Simulation summary

Crystal & Space group & System & Method & Remark & Result \\
\hline
Tl2CrFCl3 & Immm & - & vdW-DF2 & - & formation energy -1.8 eV atom⁻¹ \\
VAu2 & Cmcm & -3% uniaxial strain along [100] & r2SCAN meta-GGA & - & density of states within about 0.4 eV of the Fermi energy 0.649 states/eV per atom; maximum local spin moment 2.122 Bohr magnetons \\
Cd$_{2}$OTe & I$\bar{4}$2d & biaxially strained by -0.75% in the (100) plane & r2SCAN meta-GGA & - & cell length c 11.29 angstrom; crystal density 6.398 g/cm³; mean distance to the closest neighbouring atom 2.379 angstrom; shortest bond length from Cd to its first coordination sphere 2.224 angstrom; first-shell Cd bond distance (max.) 2.228 angstrom; (100) out-of-plane strain 1.191 % \\
Fe6AlSi & P4/mmm & - & WC & - & calculated band gap 0.0 eV \\
Fr$_{8}$ZrSnTe$_{8}$ (francium zirconium tin telluride) & Amm2 & - & r2SCAN50 & - & calculated band gap 4.2 eV \\
MnPd5Sb & P4/mmm & - & GGA-PBEsol & - & crystal density 10.39 g/cm³; mean distance to the closest neighbouring atom 2.661 angstrom; unit-cell parameter a 3.952 angstrom; cell length c 7.250 angstrom; mean first-shell distance at the Pd site 2.740 angstrom \\
ordered Cs$_{0.5}$K$_{0.5}$InF$_{3}$ & R3 & biaxially strained by +1.6% in the (10$\bar{1}$0) plane & CHGNet 0.3.0+D3(BJ) (machine-learned potential) & - & volume 20 A^3/atom \\
C$_{26}$H$_{8}$Br$_{2}$F$_{14}$N$_{2}$O$_{4}$ & P$\bar{1}$ & under 2 GPa pressure & mBEEF & - & m$_{e}$* 2.32 m_e \\
Ac$_{2}$SiI$_{2}$ & P$\bar{3}$m1 & - & rev-vdW-DF2 & - & volume 41 A^3/atom \\
chromium monoboride (CrB) & Cmcm & shear strain of +1.5% between the [001] and [100] directions & PET-OMat-S (machine-learned potential) & - & strain energy 1.502 meV atom⁻¹; τ 3.936 GPa \\
dicalcium germanate (Ca$_{2}$GeO$_{4}$) & Ama2 & in the unit cell of Sr$_{2}$GeO$_{4}$ & r2SCAN meta-GGA & - & calculated band gap 3.6 eV \\
Na$_{3}$CaYS$_{4}$ (sodium calcium yttrium sulfide) & P$\bar{4}$3m & - & PBE0@PBE & - & calculated minimum vertical band gap 5.011 eV \\
W$_{5}$MoN$_{6}$ (tungsten molybdenum nitride) & P3m1 & biaxially strained by -1% in the (0001) plane & WC & - & density of states within about 0.4 eV of the Fermi energy 0.657 states/eV per atom \\
CsI$_{4}$MgRb & Cmmm, No. 65 & - & GGA-PBEsol & - & highest Γ-point phonon frequency of the simulation cell 228.5 1/cm; configurational energy (I4mm ordering taken as zero) 0.020 meV atom⁻¹ \\
Ca-Mn-Al compound CaMnAl$_{6}$ & P4/mmm & - & MACE-MPA-0 (machine-learned potential) & doubtful: it relaxed to a cell whose proportions differ from the given one's by over 8%; without LO-TO splitting & highest-frequency Γ mode without LO–TO splitting 371 1/cm \\
Al3GaP4S12Se4 & P1 & -1% biaxial strain in the (001) plane & r2SCAN meta-GGA & - & volume 23 A^3/atom \\